First-principles data

Within PBEsol+DMFT, TiIrZnGa (F-43m) is found to have a maximum long-time d-shell magnetic moment in the paramagnetic phase of 0.000 Bohr magnetons and a max. d-shell μ<sub>inst</sub> of 1.608 Bohr magnetons.